Computed values

We ran a fit to the RPA's screening (on r2SCAN's bands) on ZnBeS2 (Pna2_1) and found that its screening wavenumber is 1.31 Å⁻¹.